{"formula": "cubic perovskite PbSnO3", "sg": "Pm-3m", "case": "at 9 GPa", "xc": "GGA-PBE", "electron band mass [m₀]": 0.27}
{"formula": "Ge1 Sb1 Sc1 Se5 Sn1", "sg": "P3m1, trigonal", "case": "under biaxial strain of -2% in the (0001) plane", "xc": "r²SCAN", "electron band mass [m₀]": 0.64}